Crystal & Space group & Case & Theory & Result \\
\hline
AuPtVW & Pmmm & - & PBEsol & density of states N(E) averaged over approximately E_F ± 0.2 eV 0.884 states/eV per atom; average band velocity magnitude at E_F 3.302 10⁵ m/s; VRH shear modulus G 118.6 GPa; Young's modulus E in the Hill approximation 309.7 GPa; intraband plasma frequency ω_p (isotropic average) 5.157 eV; (ρλ)_avg over directions 8.331 10⁻¹⁶ Ω m² \\
AuCaSi & P4/nmm & same cell size and shape as CaRhSi & HSE06 & density of states N(E) averaged over approximately E_F ± 0.2 eV 0.357 states/eV per atom \\
Ni2SnZr2 & Cmmm & - & rev-vdW-DF2 & density of states N(E) averaged over approximately E_F ± 0.2 eV 0.650 states/eV per atom \\
Ge2NbSc2Zr & P-4m2 & - & r2SCAN & density of states N(E) averaged over approximately E_F ± 0.2 eV 0.718 states/eV per atom \\